Q: What does transition-state theory on optB88-vdW//r2SCAN+rVV10 give for the reaction O-H* + Hf(MeCp)2Me(OMe) → O-Hf(MeCp)2Me* + MeOH (Hf(MeCp)2Me(OMe) = methoxo(methyl)bis(methylcyclopentadienyl)hafnium) at a full inhibitor layer of bis(dimethylamino)dimethylsilane (bound by SiMe2(NMe2)2 + H* → SiC4H12N* + C2H7N; 2.1 per nm²) on amorphous SiO2 with 4.1 OH per nm² (1.45 nm² cell, gas at 10 Pa) (remark: not checked against measurements; one patch of a glass that a learned potential made; the slab has a lower form; with estimated vibrations)?
A: The log10 of net reaction events per site per second at 150 °C, disregarding competing reactions is -11.2, the log10 of net reaction events per site per second at 250 °C, disregarding competing reactions is -10.1 and the log10 of net reaction events per site per second at 350 °C, disregarding competing reactions is -9.4.